Q: What does DFT-HSE06 give for silicon at the oxygen position in B-Ta$_{2}$O$_{5}$ (C2/c) (4e site, 2-fold Ta coordination, ⟨d⟩ = 1.91 Å) (remark: not converged with the cell's size; a charge may not be stable; the host's gap is unsure)?
A: The ε(+1/-2) − E$_{v}$ is 4.48 eV and the E$_{c}$ − ε(+1/-2) is 0.28 eV.